amorphous indium gallium zinc oxide with an atomic ratio of In:Ga:Zn = 5:1:6, O atom (bonded to 1 In and 2 Zn; to 2 In and 2 Zn without the defect; 3.64 Å from the defect) at an O vacancy holding two H (charge +2; as one H on metal and a hydroxyl; the missing O was bonded to 1 In and 2 Zn; nearest metals Zn at 1.9 Å, Zn at 2.0 Å, In at 2.2 Å, Zn at 2.7 Å and Zn at 3.1 Å) / r²SCAN (remark: such values missed their lab check; a learned potential made the glass) / ¹⁷O quadrupolar coupling constant C_Q: 6.00 MHz / quadrupolar asymmetry: 0.14
amorphous indium gallium zinc oxide with an atomic ratio of In:Ga:Zn = 1:3:6, O atom (neighbours Zn at 1.90 Å (which has 4 O), Zn at 1.97 Å (4 O), Zn at 2.00 Å (4 O), Zn at 2.09 Å (5 O); 3.06 Å from the defect) at an O vacancy with one H 4.0 Å away (charge -1; as H on metal; the missing O was bonded to 2 Ga and 2 Zn; the metals nearest to the vacant site are Ga at 1.3 Å, Zn at 1.8 Å, Zn at 2.0 Å, Zn at 3.1 Å and Ga at 3.6 Å) / HSE06 on r2SCAN geometries (remark: such values missed their lab check; a learned potential made the glass; metals trap two of the electrons, and in HSE06 such forms are almost never as stable as charge +1; includes a lasting rearrangement of the glass) / ¹⁷O quadrupolar coupling constant C_Q: 2.12 MHz / quadrupolar asymmetry: 0.17